| compound | symmetry | case | functional | remark | result |
|---|---|---|---|---|---|
| h-BN | P63/mmc | N on B's site next to N on B's site | HSE06 hybrid DFT | the host may rearrange around N_B–N_B(-1); the host may rearrange around N_B(-1) | E<sub>b</sub> (> 0 is attractive) for N<sub>B</sub> (q = -1) + N<sub>B</sub> (q = 0) → (N<sub>B</sub>-N<sub>B</sub>) (q = -1) 0.61 eV |
| indium gallium zinc oxide (InGaZnO<sub>4</sub>) | P2/m | nitrogen-vacancy pair (N<sub>O</sub>–Va<sub>O</sub>), compositionally ordered alloy | HSE06 hybrid DFT | N_O–v_O(+6) may not be converged; N_O(+4) may not be converged | E<sub>b</sub> (> 0 is attractive) for N<sub>O</sub> (q = +4) + Va<sub>O</sub> (q = +2) → (N<sub>O</sub>-Va<sub>O</sub>) (q = +6) -1.68 eV |